First-principles data

Task: estimate the GGA-PBEsol result for Ag4TeSe2S3 [C2/m].
Answer: DOS within ~0.4 eV of EF 0.459 states/eV per atom

Q: What does PET-OMat-S (machine-learned potential) give for neutral V(Sc) (site 2 of 3) in rhombohedral scandium(III) selenide (Sc2Se3) [R-3, no. 148] (40-atom cell, Sc-rich growth conditions)?
A: The energy of formation is 6.76 eV.

Q: What does optB88-vdW give for the (001) surface of SrPt4Ga2 [P42/mnm] (8.0 Å film) (remark: doubtful)?
A: The DOS within ~0.2 eV of EF is 0.380 states/eV per atom.

Q: What does rev-vdW-DF2 give for a neutral Mg vacancy in MgHf3N4 [Pm-3m] (32-atom cell) (remark: doubtful)?
A: The DOS within ~0.4 eV of EF is 0.127 states/eV per atom.

Task: estimate the HSE12 result for the (001) surface of monoclinic potassium hexafluoroarsenate (KAsF6) [C2/m, no. 12] (4.2 Å thick layer).
Answer: valence band maximum below the vacuum level 11.61 eV

Q: What does HSE give for the (101) surface of tetragonal silver aluminum selenide (AgAlSe2) [P4_2/m, no. 84] (12.9 Å thick layer)?
A: The surface formation energy is 0.32 J m⁻².

Q: What does HSE give for the L12 TaRh3 (111) surface (11.1 Å thick layer)?
A: The calculated E_gap is 0.00 eV.

Task: estimate the PBEsol+DMFT result for neutral V(Mg) in cubic Fe1 Mg1 Pt1 Rh1 [F-43m, no. 216] (supercell of 32 atoms).
Answer: largest lasting magnetic moment of any d shell in the paramagnetic regime 2.984 μB and largest instantaneous d-shell moment m_inst 3.101 μB

Q: What does TM give for a neutral Mg vacancy (14-fold site) in Mg3AgIn [Pm-3m] (30-atom cell)?
A: The DOS within ~0.4 eV of EF is 0.344 states/eV per atom.

Task: estimate the HISS result for a film with its surfaces parallel to the (11-20) planes of Fr1 Lu1 S2 (slab thickness of about 8 Å, surface indexed in the ordered cell).
Answer: valence band maximum below the vacuum level 5.08 eV

Q: What does HSEsol+SOC give for the orthorhombic ordered Ga0.5Al0.5Sb (100) surface [Pmn2_1, no. 31] (4.3 Å thick layer)?
A: The valence band maximum below the vacuum level is 5.59 eV.

Task: estimate the HSE result for Cd(Al) in gamma-titanium aluminide (sublattice concentration 1/16) (remark: doubtful).
Answer: energy of substitution 1.09 eV

Q: What does MS-B86bl give for Ag(Ir) in iridium (Ir) (6.25% Ag doping)?
A: The DOS within ~0.4 eV of EF is 0.904 states/eV per atom.

Task: estimate the GGA-PBEsol result for orthorhombic Ca2 Cl3 Cs2 F1 H2 [Fmmm, no. 69].
Answer: bulk modulus B0 30 GPa

Task: estimate the WC+SOC result for Lu(Ir) in A15 Nb3Ir (25% Lu doping).
Answer: DOS within ~0.4 eV of EF 0.916 states/eV per atom

Q: What does HISS give for neutral V(As) (next to 4 Ga) in triclinic As3 B1 Ga3 N1 [P1, no. 1] (supercell of 32 atoms)?
A: The DOS within ~0.4 eV of EF is 0.139 states/eV per atom.